formula, space group, case, method, remark, result
orthorhombic TaWMo, Fmm2, -, rev-vdW-DF2, -, "near-Fermi-level density of states (DOS, window half-width ≈ 0.2 eV) 0.495 states/eV per atom; average electron speed at the Fermi level 7.447 10⁵ m/s"
(11-20)-oriented rhombohedral HfZr2MoC4 surface, R3m, 8.1 Å thin film, BLYP, -, "near-Fermi-level density of states (DOS, window half-width ≈ 0.2 eV) 0.328 states/eV per atom"
(1 0 0)-oriented tetragonal CaMnFeSi2 surface, I-4m2, 7.7 Å thin film, BLYP, -, "near-Fermi-level density of states (DOS, window half-width ≈ 0.2 eV) 0.728 states/eV per atom; maximum site-projected spin moment 3.143 Bohr magnetons"
LaPdSb2, -, "(100)-oriented film, about 9 Å thick, with tin in place of the outermost antimony", HSE06, doubtful, "near-Fermi-level density of states (DOS, window half-width ≈ 0.2 eV) 0.355 states/eV per atom"